Computed values

1. Co1 Zn1 (P4/mmm): r²SCAN plasma frequency 3.77 eV, Fermi-surface rms average of v_F 3.29 ×10⁵ m/s, λ × ρ_0 13.5 ×10⁻¹⁶ Ω m², minimum plasma frequency 3.36 eV, maximum plasma frequency 3.95 eV, resistivity–mean free path product along the best axis 11.4 ×10⁻¹⁶ Ω m²
2. Ca3 Mg5 (Cmmm): r²SCAN ρλ product along the least favorable axis 15.8 ×10⁻¹⁶ Ω m²
3. La2 Si2 Sn1 (Cmmm): r²SCAN CIELAB lightness 79, a* value -1, b* value 9, C* value in CIELAB color space 9
4. Ag3NiCl6 (R-3): r2SCAN+U ρλ product along the least favorable axis 182 ×10⁻¹⁶ Ω m², spin polarization of the current 99 %
5. Mn1 O3 W1 (R-3): r2SCAN+U mean Mn Bader volume 10.1 Å³, mean W Bader volume 11.2 Å³, mean O Bader volume 12.5 Å³
6. Cu1 O12 P2 Rb2 V2 (P2_1/c): r2SCAN+U net magnetization 0.05 μB/atom
7. Cs1 F6 Ga1 Ni1 (P312): r2SCAN+U m*_DOS (electrons) 18 m0, effective conduction band density of states (300 K) 1.9e+21 per cm³, E(next same-spin CB) − E(lowest CB) 0.02 eV, spin splitting between the conduction band edges 0.18 eV, hole density-of-states effective mass 24 m0, N_V (300 K) 3e+21 per cm³
8. BaLa2CrO5 (Immm): r2SCAN+U barium 5p occupation number per atom 5.9, Ba 5p-band center vs. VBM (occupied states) -14.44 eV, lanthanum 5d occupation number per atom 1.2, La 5d-band center vs. VBM (occupied states) -4.86 eV, lanthanum 4f occupation number per atom 0.2, La 4f-band center vs. VBM (occupied states) -4.06 eV